We ran the relaxation of a second structure type (r2SCAN) on CoScTe (space group F-43m) and found that its DFT-calculated bandgap Eg of the PbFCl-type polymorph is 0.00 eV.